Ge7Si7C2 (space group P1), B substitutional on C (BC) (next to 4 Si), 1 out of 4 / DFT (PBEsol) / substitution energy E_sub -1.09 eV